Calculated properties

[PBEsol+D3] Pb2BaC2O6F2 in R-3m, In atom occupying a Pb lattice site (In_{Pb}), 1 in 8 (remark: doubtful: it includes the strain energy of another functional's geometry): substitutional energy = 1.05 eV
[GGA-PBEsol] Pd2FeO6, neutral Pd on the Fe site (Pd_{Fe}) in a sheet, 36-atom cell: density of states within about 0.4 eV of the Fermi energy = 0.292 states/eV per atom, spin polarization near EF = -98.23 %, total magnetic moment per cell = 6 μ_B, largest atomic spin magnetic moment = 1.655 μ_B